Computed values

r2SCAN+rVV10 predicts that HgCd4S5 (I-4) has a volume of 25.1 Å³ per atom.
DFT-HSE06 predicts that Br1 Mn1 O7 Pb2 Si2 (P4bm) has a volume of 15.2 Å³ per atom.
r2SCAN+rVV10 gives La3As4 (Cm) a volume of 28.7 Å³ per atom.
DFT-r2SCAN predicts that SrBi2NiSe5 (P4/mbm) has a volume of 28.2 Å³ per atom.
DFT-r2SCAN gives LiMgH3 (R-3) a volume of 9.6 Å³ per atom.
DFT-r2SCAN gives O3 Pt2 (P-1) a volume of 12.1 Å³ per atom.
r2SCAN+U predicts that Sm2CuO4 (Cmce) has a volume of 13.2 Å³ per atom.
DFT-r2SCAN gives Ba1 Ni3 Se4 (Cm) a volume of 25.0 Å³ per atom.
DFT-r2SCAN gives Ba2 Cu1 Te3 (Pnma) a volume of 35.3 Å³ per atom.
r2SCAN+U predicts that Mn1 O5 Sr3 (P4/nmm) has a volume of 13.9 Å³ per atom.
r2SCAN+U gives Ni1 O5 Zr2 (P2/m) a volume of 13.0 Å³ per atom.
r2SCAN+rVV10 predicts that P4 Ru3 Y1 (P-1) has a volume of 15.4 Å³ per atom.